First-principles data

1. zirconium manganese silicide Zr$_3$Mn$_8$Si in P3m1, #156, ε_[0001] = -1.2%, uniaxial: CHGNet 0.3.0 (machine-learned potential) average volume per atom 13.6 Å³ per atom
2. Sn$_2$Cs$_2$Cl$_3$Br$_3$ in Pmmm, #47: PW91 conduction-band effective mass 0.12 m_e
3. potassium indium pyrophosphate (KInP$_2$O$_7$) in C2, #5: MACE-MPA-0 (machine-learned potential) ΔH$_f$ -2.29 eV/atom
4. elemental silicon (Si): PBE0 computed minimum direct band gap 4.007 eV; vs experiment: smallest direct gap = 3.45 eV (diamond, single crystal, onset of direct transitions)
5. hafnium(IV) silicate (HfSiO$_4$) in C2, #5: PBE0 computed minimum direct band gap 6.925 eV
6. B2 MgLa in Pm-3m, #221: LDA near-Fermi-level density of states (DOS, window half-width ≈ 0.2 eV) 0.975 states/eV per atom, mean magnitude of the group velocity on the Fermi surface 3.762 10⁵ m/s
7. hafnium platinum sulfide HfPtS$_4$ in P2/m, #10, ε_[001] = -4.5%, uniaxial: HSE06@PBE computed band gap E$_g$ 1.06 eV
8. BiCrNi2O6 in Ama2: PBE+U ΔH$_f$ -1.50 eV/atom